First-principles data

1. ordered Sn0.5Si0.25Ge0.25O2 [P1]: DFT (PBEsol) shear modulus (VRH average) 12.13 GPa, Young's modulus E in the Hill approximation 30.42 GPa, maximum zone-centre vibrational frequency of the computational cell 1020 1/cm, mixing enthalpy with respect to C2 SnSiO4 and C2 SnGeO4 5.608 meV per atom, ν_VRH 0.254, isotropic aggregate VP 3.211 km s⁻¹
2. Pt4NiPdSi3 [Pm]: PET-OMat-S (machine-learned potential) shear modulus (VRH average) 53.26 GPa, Young's modulus E in the Hill approximation 145.8 GPa, maximum zone-centre vibrational frequency of the computational cell 399.0 1/cm, mixing enthalpy with respect to Amm2 Pt4Pd2Si3 and Amm2 Pt4Ni2Si3 -6.661 meV per atom
3. Si3Ge2Sn [P3m1]: DFT (PBEsol) (remark: doubtful) shear modulus (VRH average) 40.80 GPa, Young's modulus E in the Hill approximation 103.0 GPa, C11 125.6 GPa, C12 54.13 GPa, C13 33.76 GPa, C33 153.4 GPa
4. ordered ZnS0.6Se0.2Te0.2 [Imm2]: Stillinger-Weber (force field) shear modulus (VRH average) 28.39 GPa, Young's modulus E in the Hill approximation 76.78 GPa, ν_VRH 0.352, isotropic aggregate VP 5.147 km s⁻¹, polycrystalline transverse sound velocity 2.458 km s⁻¹, elastic Debye temperature θD 292.6 K
5. ordered Cd0.25Hg0.75Se0.5Te0.5 [Cmm2]: Stillinger-Weber (force field) shear modulus (VRH average) 17.95 GPa, Young's modulus E in the Hill approximation 47.73 GPa, ν_VRH 0.329, isotropic aggregate VP 3.048 km s⁻¹, polycrystalline transverse sound velocity 1.538 km s⁻¹, elastic Debye temperature θD 163.7 K
6. ordered Ga0.2Al0.8N [C2/m]: SevenNet-0 (machine-learned potential) shear modulus (VRH average) 155.4 GPa, Young's modulus E in the Hill approximation 389.4 GPa
7. BaSrBi [I4/mmm]: PET-MAD-S 1.6 (machine-learned potential) shear modulus (VRH average) 18.58 GPa, Young's modulus E in the Hill approximation 44.18 GPa, C11 44.61 GPa, C12 5.08 GPa, C13 13.63 GPa, C33 66.43 GPa
8. MoSiC2 [P63mc]: PET-OMAD-S (machine-learned potential) shear modulus (VRH average) 75.69 GPa, Young's modulus E in the Hill approximation 202.9 GPa, C11 318.1 GPa, C12 139.3 GPa, C13 142.8 GPa, C33 436.3 GPa